DFT results

- an isolated pair of neutral Ti and Ga atoms, lowest electronic state found, relative to the separate atoms: scalar-relativistic CCSD(T) (remark: not checked against measurements) V(r = 2 Å) 0.866 eV, V(r = 2.2 Å) -0.237 eV
- Ga dangling bond back-bonded to three As atoms near the Al$_2$O$_3$/In$_{0.5}$Ga$_{0.5}$As(110) interface, 0.8 Å into the In$_{0.5}$Ga$_{0.5}$As from interface 2, lower (110) face of In$_{0.5}$Ga$_{0.5}$As against Al$_2$O$_3$: HISS (remark: one site in one model; the same calculation in HSE06 failed its lab check on Si and SiC) effective Hubbard correlation energy U of the defect at charge 0 0.09 eV
- Mn at the coincidence interface of Cu(111) with N-terminated wurtzite AlN(000-1), one solute atom per 0.72 nm², matched at 13:9 surface cells, rotated by 13.9°, AlN strained by -2.2% and -2.2%: PBEsol (remark: the same calculation in r2SCAN missed its lab check; an idealized interface, with no sites tried inside the AlN; the fracture surfaces are metastable; the conductor would break within itself first) Rice-Wang change in cleavage work per impurity atom (negative when embrittling), impurity left on the Cu side of the cleaved interface 0.64 eV
- a parallel bilayer of H-MoTe2 in AbA BcB stacking, at +4% biaxial strain, sites lettered from the bottom, anions in capitals: optB86b-vdW (remark: not checked against measurements) absolute VBM position (referenced to the vacuum above) -4.792 eV, E$_{CBM}$ − E$_{vac}$ (top side) -4.442 eV
- gaseous ZnCl(hfac), name: chloro(hexafluoroacetylacetonato)zinc: binary-encounter-Bethe (BEB) theory on Hartree-Fock orbitals with an ωB97M-V threshold (remark: not checked against measurements) total ionisation cross section σ$_{ion}$ for 12 eV electrons 0.156 Å², total ionisation cross section σ$_{ion}$ for 15 eV electrons 1.18 Å², total ionisation cross section σ$_{ion}$ for 20 eV electrons 3.44 Å², total ionisation cross section σ$_{ion}$ for 30 eV electrons 9.00 Å², total ionisation cross section σ$_{ion}$ for 50 eV electrons 15.6 Å², total ionisation cross section σ$_{ion}$ for 70 eV electrons 18.3 Å²
- gaseous Cu(PMe3), name: (trimethylphosphine)copper: ωB97M-V without VV10//ωB97X-D3(BJ) molecular dipole moment 5.77 D
- amorphous InGaZnO4, Ga atom (bonded to 4 O; 2.74 Å from the defect) at interstitial H (charge +1; as a hydroxyl; nearest metals Ga at 2.5 Å, Zn at 2.5 Å, Zn at 2.7 Å, Ga at 2.7 Å and Ga at 2.8 Å): r²SCAN (remark: such values missed their lab check; a learned potential made the glass; includes a lasting rearrangement of the glass) ⁷¹Ga quadrupole coupling constant (C_Q) -16.4 MHz, quadrupolar asymmetry parameter η$_Q$ 0.89
- the aqueous cleavage of the Si-Si bond of Si(SiH3)F2-SiH3 (a cluster model of silicon) by HF with acetic acid, 3 further explicit waters, etchant at 1 mol/L, its parts already together, an alternative to the lowest path found, associative path: ωB97M-V/SMD//B3LYP-D4 (remark: this method missed its lab check) Gibbs energy of activation at 25 °C taken as the largest increase from the reactants or any preceding minimum 77.0 kJ/mol
- tetragonal AgYSb$_2$ [P4/nmm, No. 129], r2SCAN-relaxed structure: r2SCAN + SOC + Boltzmann transport with a constant mean free path (remark: not checked against measurements) three-axis-averaged transverse orbital Δρ/ρ(0) at Bℓ = 100 T nm (ℓ the mean free path) 3.8 %, three-axis-averaged transverse orbital Δρ/ρ(0) at Bℓ = 1000 T nm (ℓ the mean free path) 93 %, orbital contribution to the longitudinal magnetoresistance at Bλ = 100 T nm, averaged over x, y and z 2.5 %, orbital contribution to the longitudinal magnetoresistance at Bλ = 1000 T nm, averaged over x, y and z 33 %
- short-circuited Au(111)/Hf$_{0.5}$Zr$_{0.5}$O$_2$(111)/Au(111) capacitor with the film in the ferroelectric Pca2_1 phase, film thickness 6 cation planes, chemically ordered alloy, face-centered cubic gold strained in-plane to match the film, atomically sharp interfaces, single-domain state, P measured from cubic fluorite: HSE06 band edges on the r2SCAN+rVV10 line-up (remark: this method missed its lab check; the electrode is strained by up to 7.2%; an electrode reconstructed) Φ$_n$ (P pointing away from the interface) 2.94 eV, φ$_{Bn}$ at the interface where P points from the film into the electrode 2.58 eV, depth of the valence-band maximum below the electrode Fermi level (P away from the interface) 2.81 eV, hole Schottky barrier height with polarization pointing toward the interface 3.17 eV
- wet-etch step in which aqueous OH⁻ cleaves SiF$_3$-H at the Si-H bond, 3 additional explicit water molecules, 1 M etchant, associative mechanism: PBE0-D3(BJ)/SMD//B3LYP-D4 (remark: this method missed its lab check; no saddle was found, so a constrained structure stands in for it) ΔG‡(TS1) vs. separated reactants (Si–O formation + H transfer, 25 °C) 34.3 kJ/mol
- S substituting for Si at the coincidence interface of tetragonal MoSi2(110) with bcc Ta(110), one solute per 1.06 nm² of interface, lattice-matched at 3:7 surface cells with a 24.7° twist, mismatch strain of 1.4% and -3.1% taken up by Ta: r²SCAN (remark: not checked against measurements; an idealized interface, with no sites tried inside the Ta) solute binding energy at the most stable site relative to a substitutional site in bulk MoSi$_2$, negative if bound -1.22 eV
- atomic O adlayer on Si-terminated TiSi(210) (b < c < a), 0.97 nm² of surface per periodic cell: r2SCAN+rVV10//rev-vdW-DF2 (remark: not checked against measurements; the surface itself rearranges; at best metastable in rev-vdW-DF2; lies above a mixture of thinner and denser layers in rev-vdW-DF2; may be too high, as it was run without spin; may be far too high, as forms that rebuild the surface were set aside) integral formation energy per adsorbate at 17.4 nm⁻², referred to gaseous O$_2$ -3.88 eV
- bare TiN(100), reaction [C6H5N]H* + Mo(NMe2)4 → [C6H5N]Mo(NMe2)3* + HNMe2 (Mo(NMe2)4 = tetrakis(dimethylamido)molybdenum) at a full inhibitor layer of aniline (bound by aniline → C6H6N* + ½ H2; 4.5 per nm²), less one molecule per cell,, 1.78 nm² cell: optB88-vdW//r2SCAN+rVV10 (remark: not checked against measurements) E$_{TS}$ relative to the separated reactants 1.22 eV, reaction barrier from the adsorbed state 2.29 eV, ΔE$_{rxn}$ (separated reactants → adsorbed products) 0.68 eV, ΔE, separated reactants → separated products 0.45 eV
- one N atom filling a single Al vacancy 2.1 Å beneath the Al/Ni-terminated (110) facet of NiAl, relaxed N position: off-site: rev-vdW-DF2 (remark: metastable, as the impurity lies lower away from the site) height of N relative to the top atomic plane of the clean surface -0.93 angstrom, off-centre displacement of the nitrogen atom 1.61 angstrom, d$_{min}$(N–Ni) 1.86 angstrom, d$_{min}$(N–Al) 1.88 angstrom, atoms-in-molecules (AIM) charge of nitrogen -1.39 e, maximum host-atom displacement 0.55 angstrom
- the reaction Co(EtCp)2* + H* → Co(EtCp)* + EtCpH* on Al/Co-terminated CoAl(110), EtCpH: 1-ethylcyclopentadiene: harmonic transition-state theory on rev-vdW-DF2 (remark: this method missed its lab check on barriers; DFT didn't follow the whole path) log10 of the forward rate coefficient in s⁻¹ per surface site at 200 °C, for unit coverages of the reactants -0.6, log10 of the forward rate coefficient in s⁻¹ per surface site at 300 °C, for unit coverages of the reactants 1.8, log10 of the forward rate coefficient in s⁻¹ per surface site at 400 °C, for unit coverages of the reactants 3.5, 300 °C reverse rate constant per site at unit coverages, log10(k/s⁻¹) -6.4
- Ir-site P at the [1$\bar{1}$0] symmetric tilt Σ3 (111) grain boundary in CsCl-type IrAl, areal solute density 1/0.62 nm⁻²: r²SCAN (remark: not checked against measurements; the fracture surfaces are metastable) Δ(2γ_int) per solute atom in the Rice-Wang model, solute in the as-cleaved position (negative = embrittling) -2.29 eV, work of separation with solute minus that without, per area (solute not moved to another surface site after cleavage) -0.59 J m⁻², E$_{seg}$^FS (substitutional in bulk IrAl → as-cleaved surface site, negative = bound) -4.31 eV
- gaseous CoHBr: PBE0-D3(BJ) dipole moment μ 1.57 D, HOMO level -8.12 eV, theoretical H-L gap 4.18 eV, zero-point energy (ZPE) 15.9 kJ/mol, S°_298 272 J/(mol K), harmonic frequency of the mode with the highest IR intensity 1880 cm⁻¹
- first transition state in the aqueous cleavage of the Si-O bond of Si(OH)2F-OSiH3 (a cluster model of SiO2) by F⁻ with NH4⁺, 3 further explicit waters, etchant at 1 mol/L, its parts already together, associative path; at this point: Si-F forms: ωB97M-V/SMD//B3LYP-D4 Si-O Wiberg bond order (bond to the leaving group) 0.72, charge of the central Si in Knizia's intrinsic atomic orbital scheme 1.96 e, leaving-oxygen IAO charge -1.02 e, bond order (Wiberg) of the nascent Si–F bond 0.17
- Al(111) with 0.9 I per nm² on its terrace, etch step *AlI + *I → AlI2(g) (the Al is an adatom, and takes I from the terrace), 1.10 nm² cell: rev-vdW-DF2//r2SCAN+rVV10 (remark: not checked against measurements) surface reaction energy before product desorption -0.26 eV
- hexagonal ZnBaSi [P6$_3$/mmc, No. 194], r2SCAN-relaxed structure: LAK ρ₀λ product along a (constant mean free path approximation) 59.3 ×10⁻¹⁶ Ω m², ρ₀λ product along c (constant mean free path approximation) 136 ×10⁻¹⁶ Ω m², ρ×λ figure of merit (constant mean free path, from the isotropic average of the conductivity tensor) 73.0 ×10⁻¹⁶ Ω m²
- α-cristobalite SiO$_2$(101) with 4.9 single Si-OH groups per nm², reaction O-Hf(MeCp)2(OMe)* → O-HfH(MeCp)2* + H2C=O (β-hydride elimination; following O-H* + Hf(MeCp)2Me(OMe) → O-Hf(MeCp)2(OMe)* + CH4; the grafted Hf is bonded to one O of the surface), cell cross-section 1.63 nm² parallel to the surface: transition-state theory on rev-vdW-DF2//r2SCAN+rVV10 (remark: not checked against measurements; a lower path may exist) decadic logarithm of the kinetic constant for passing over the barrier, k in s⁻¹, at 100 °C -20.8, decadic logarithm of the kinetic constant for passing over the barrier, k in s⁻¹, at 200 °C -13.6, decadic logarithm of the kinetic constant for passing over the barrier, k in s⁻¹, at 300 °C -9.0, decadic logarithm of the kinetic constant for passing over the barrier, k in s⁻¹, at 400 °C -5.7
- amorphous oxide of Ga and Zn in the atomic ratio 1:2, Ga atom (bonded to 4 O; 3.85 Å from the defect) at an O vacancy (charge 0; the missing O was bonded to 1 Ga and 2 Zn; nearest metals Ga at 1.5 Å, Zn at 1.6 Å, Zn at 2.0 Å, Ga at 3.1 Å and Zn at 3.6 Å): HSE06 on r2SCAN geometries (remark: such values missed their lab check; a learned potential made the glass) ⁷¹Ga quadrupole coupling constant (C_Q) 10.1 MHz
- gas-phase dissociative ionization e⁻ + Si(iPr)4 → Si(iPr)3⁺ + iPr + 2 e⁻: r2SCAN-D4//ωB97X-D3(BJ) (remark: not checked against measurements) thermodynamic energy threshold E$_{thr}$ at 0 K 9.02 eV